At the rVV10 level, the point defect Se_At in GeBrAt (space group P3m1, no. 156) (1-in-9 replacement) shows a substitution energy of 0.92 eV. According to r2SCAN, the point defect Zn_Pt (site 1 of 2) in CrPt4 (space group C2/m, no. 12) (1-in-24 replacement) has a substitution energy of -0.96 eV. At the r2SCAN level, the point defect Co_Cu in CuBC4N4 (space group P-43m, no. 215) (1-in-4 replacement) shows a substitution energy of 0.66 eV. At the vdW-DF2 level, the point defect Ir_Pt (site 1 of 3) in PtS (space group P4_2/m, no. 84) (1-in-16 replacement) (remark: doubtful: it includes the strain energy of another functional's geometry) shows a substitution energy of 1.17 eV. At the PBEsol level, Bi substituting for Y in CsYZnTe3 (space group Cmcm) (1 in 6) shows a substitution energy of 3.27 eV. At the HSE06 level, the point defect I_Cl (site 1 of 2) in Ag2PbSnCl6 (space group R3, no. 146) (1-in-24 replacement) (remark: doubtful: it includes the strain energy of another functional's geometry) shows a substitution energy of 0.64 eV. At the MACE-MPA-0+D3(BJ) (machine-learned potential) level, the point defect As_Si (next to 2 Ge and 2 Sn) in ordered Sn0.375Ge0.375Si0.25 (space group Pmm2, no. 25) (1-in-8 replacement) shows a substitution energy of -0.23 eV. At the r2SCAN level, S substituting for F (site 1 of 3) in SrMnF5 (space group C2/c) (1 in 20) (remark: not the ground state) shows a substitution energy of 4.18 eV. At the PET-OMat-S (machine-learned potential) level, the point defect Ge_Sb in MgPt7Sb2P2 (space group C2/m, no. 12) (1-in-8 replacement) shows a substitution energy of 0.42 eV. At the r2SCAN level, the point defect P_O in La5Sn3O (space group P6_3/mcm, no. 193) (1-in-4 replacement) shows a substitution energy of 2.45 eV. According to r²SCAN+D3(BJ)-ATM, F substituting for O (next to 2 Cd, 1 Ga and 1 In) in CdInGaO4 (space group Cm) (1 in 16) has a substitution energy of -0.54 eV. According to r2SCAN, Sn substituting for Sb (site 6 of 8) in In2Ga3Al3Sb8 (space group P1) (1 in 16) has a substitution energy of 0.78 eV.